Calculated properties

| crystal | space group | case | method | remark | Li–As bond-stretching stiffness for each of the 4 As atoms closest to Li [eV/Å²] |
|---|---|---|---|---|---|
| zinc-blende InAs | F-43m | Li on In's site, charge -2 | PBEsol | the host's gap nearly or wholly closes in this functional | 2.6 |